crystal & space group & functional & result \\
\hline
Hf5ZrAlGaN2 & Cm & PBEsol & mean nearest-neighbour (NN) distance of aluminum for a coordination number of 8 2.852 Å; mean nearest-neighbour (NN) distance of gallium for a coordination number of 8 2.821 Å \\
AlMo & P2/m & PBEsol & mean nearest-neighbour (NN) distance of aluminum for a coordination number of 8 2.700 Å \\